First-principles data

Task: estimate the r2SCAN with hybrid band edges result for a-Al₀.₇Ge₀.₃O₁.₆₅ on top of 4H-SiC (remark: a learned potential made the glass).
Answer: valence band offset (VBO, barrier for holes) 2.755 eV